Calculated properties

Task: estimate the PBEsol on rescaled r2SCAN geometries result for P trapped at a vacancy in W (Pm-3n) (the lowest of the inequivalent W sites, vacancies in equilibrium, under 1 bar each of PH3 and H2, if no compound forms) (remark: not checked against measurements; beyond the dilute limit, so only a formal value).
Answer: log10 of the solubility in P atoms per host atom (800 °C) -0.8